## B2CoFe in Pmc21
LDA results
remark: doubtful: it includes the strain energy of another functional's geometry
energy of mixing ΔE_mix (reference states: FeB and CoB, both in space group Pnma): 17.43 meV per atom